Calculated properties

## monoclinic Ba4Fe2O7 in C2/m
r²SCAN+U results
maximum local moment m_max: 3.73 Bohr magnetons
saturation magnetization: 0.00 T
energy advantage of parallel spin alignment over the best alternative arrangement: -206 meV per magnetic atom

## rhombohedral Bi3AlO6 in R3
HSE06 hybrid DFT results
computed direct band gap: 3.25 eV